First-principles data

Compound  Functional  C-C distance in the transition state (breaking bond) [Å]  Magnitude of the transition state's imaginary frequency (rigid slab) [cm-1]  Net Bader charge on the adsorbate in the transition state [e]  Zero-point correction to the forward barrier [eV]
CH₃C(O)₂CHCO(ads) → CH₃C(CH)(O)O(ads) + CO(ads) on Ir(100)  rev-vdW-DF2  1.70  311  -1.00  -0.06
CCHCHCHC* → CHCHCHC* + C* step on the mixed Mo/Si-terminated (110) surface of tetragonal MoSi₂  rev-vdW-DF2  2.25  241  -3.70  -0.06